Simulation summary

| formula | system | functional | remark | reacting H···C separation at the transition state [angstrom] | reacting Ru···O separation at the transition state [angstrom] | reacting O···H separation at the transition state [angstrom] | reacting Ru-C distance at the transition state, shortest of 5 [angstrom] | longest of 5 reacting Ru–C distances in the TS geometry [angstrom] |
|---|---|---|---|---|---|---|---|---|
| a-SiO₂ with a surface OH coverage of 4.1 per nm² | reaction O-H* + Ru(EtCp)2 → O-Ru(EtCp)* + EtCpH (Ru(EtCp)2 = bis(ethylcyclopentadienyl)ruthenium) at a full inhibitor layer of tris(dimethylamino)(methyl)silane (bound by SiMe(NMe2)3 + H* → SiC5H15N2* + C2H7N; 1.4 per nm²), less one molecule per cell,, in-plane cell area 1.45 nm² | r²SCAN+rVV10 | one patch of a glass that a learned potential made; the slab has a lower form | 1.43 | 2.25 | 1.18 | 2.25 | 2.97 |